First-principles data

r2SCAN, averaged at 300 K, over all directions gives laurionite-type strontium hydroxide iodide an average hole effective mass of 1.12 m0. r2SCAN, averaged at 300 K, over all directions predicts that TiPN3 in C2/c has an average hole effective mass of 1.10 m0. r2SCAN+rVV10, averaged at 300 K gives rutile stannic oxide an average hole effective mass of 1.56 m0. r2SCAN+rVV10, averaged at 300 K gives cubic antiperovskite Ca₃PN an average hole effective mass of 0.44 m0. r2SCAN, averaged at 300 K, over all directions gives MgPo (magnesium polonide) in #216 an average hole effective mass of 0.85 m0. r2SCAN, averaged at 300 K, over all directions predicts that In3Al5O12 in Ia-3d has an average hole effective mass of 14.11 m0. r2SCAN+rVV10, without spin-orbit coupling, averaged at 300 K, over all directions predicts that NaInSe₂ in #166 has an average hole effective mass of 0.732 m0. r2SCAN, averaged at 300 K, over all directions predicts that MgAl₂GeN₄ in #121 has an average hole effective mass of 1.99 m0.